ZrMoFe4 in F-43m / r²SCAN / real part of the dielectric constant at a wavelength of 633 nm -1.3 / imaginary part of the relative permittivity at 633 nm 29
CsCmNb$_2$O$_7$ in Pmc2$_1$, orthorhombic / r²SCAN shifted to the HSE06 gap / refractive index n$_a$ at 589 nm 2.11 / n$_b$(589 nm) 2.08 / index of refraction along c at a wavelength of 589 nm 2.06
Th3P4-type Nd$_3$S$_4$ / r²SCAN / Nd 5d contribution to N(E$_F$) in states per eV per Nd atom 1.30 / S 3p contribution to N(E$_F$) in states per eV per S atom 0.12
Rb$_2$AuTaSe$_4$ in Fddd, orthorhombic / r²SCAN+rVV10 / energy above hull (E$_{hull}$) 3 meV atom⁻¹ / cohesive energy of the solid 4.11 eV per atom / volumetric mass density 5.75 g/cm3 / formation energy per atom including spin-orbit coupling -1.033 eV per atom
Sc2Au4Zn5 in Fmmm / r²SCAN / first-neighbor distance r(Zn–Zn) 2.52 Å / nearest-neighbour Au–Zn distance 2.58 Å / nearest-neighbour Sc–Au distance 2.94 Å
Ag$_3$AsSe$_3$ in R3c, rhombohedral / r²SCAN / electric field gradient V$_{zz}$ at Se 28.8 ×10²¹ V/m² / asymmetry parameter η of the Se EFG tensor 0.21
La$_4$Ir$_8$P$_7$ in P2$_1$/m, monoclinic / r²SCAN / calculated band-gap energy (incl. SOC) 0.00 eV
TiWMn$_2$ in P4/mmm, tetragonal / r²SCAN / formation enthalpy -0.06 eV per atom
barium uranium sulfide Ba4US6 in R-3c / r²SCAN+rVV10 shifted to the HSE06 gap / zero-frequency electronic refractive index 2.15 / ε$_{inf}$ 4.61 / RI at 589 nm 2.23 / long-wavelength birefringence 0.042 / 589 nm birefringence 0.058 / reciprocal dispersive power 17
BaMgIn in Pnma, orthorhombic / r²SCAN / stiffness coefficient c$_{11}$ 57.9 GPa / stiffness coefficient c$_{12}$ 14.9 GPa / stiffness coefficient c$_{13}$ 20.9 GPa / stiffness coefficient c$_{22}$ 54.9 GPa / stiffness coefficient c$_{23}$ 19.5 GPa / stiffness coefficient c$_{33}$ 29.6 GPa
Sr$_3$Co$_2$Sn$_7$ in Cmmm, orthorhombic / r²SCAN / net magnetization 0.00 μB/atom
Mn2Pd9Ag in P4/mmm / r²SCAN / shear modulus μ 52.4 GPa / E 142 GPa / Poisson's ratio (μ) 0.35 / volumetric mass density 10.8 g/cm3 / bulk modulus −V(∂P/∂V) 161 GPa / A$_U$ 1.2